Computed values

Task: estimate the HSE06 on r²SCAN geometries result for a Zn atom (bonded to 5 O; 2.63 Å from the defect) at an O vacancy holding one H (charge -1; as H on metal; the missing O was bonded to 4 In; nearest metals In at 2.0 Å, In at 2.4 Å, Zn at 2.6 Å, In at 2.8 Å and In at 2.8 Å) in amorphous multicomponent oxide with In, Ga and Zn cations in a mole ratio of 10:1:1 (remark: such values missed their lab check; a learned potential made the glass; it may ionize in a larger cell; metals trap two of the electrons, and in HSE06 such forms are almost never as stable as charge +1; includes a lasting rearrangement of the glass).
Answer: C_Q (e²qQ/h) of ⁶⁷Zn 16.7 MHz

Task: estimate the G0W0@ωB97X-D3(BJ)//ωB97X-D3(BJ) result for gaseous CF3CHFCF3 (name: 1,1,1,2,3,3,3-heptafluoropropane).
Answer: binding energy of occupied level 1, counted from the highest, with levels of like energy grouped 14.0 eV, binding energy of occupied level 2, counted from the highest, with levels of like energy grouped 14.5 eV, binding energy of occupied level 3, counted from the highest, with levels of like energy grouped 16.0 eV, binding energy of occupied level 4, counted from the highest, with levels of like energy grouped 16.3 eV, binding energy of occupied level 5, counted from the highest, with levels of like energy grouped 16.7 eV and binding energy of occupied level 6, counted from the highest, with levels of like energy grouped 17.0 eV